Computed values

Mo (bcc) sigma-5 (210)[001] symmetric tilt boundary containing Ca (one solute atom per 0.89 nm²) was studied in GGA-PBEsol (remark: the same calculation in r2SCAN missed its lab check), where its segregation energy at the preferred site with respect to the substitutional position in bulk Mo (negative = exothermic) equals -1.29 eV.
Cr at the coincidence interface of Mo(001) with TiN(001) (one solute atom per 0.79 nm², matched at 8:9 surface cells, rotated by 45°, TiN strained by -0.7% and -0.7%) was studied in r²SCAN (remark: not checked against measurements; an idealized interface, with no sites tried inside the TiN), where its segregation energy at the preferred site with respect to the substitutional position in bulk Mo (negative = exothermic) equals -0.91 eV.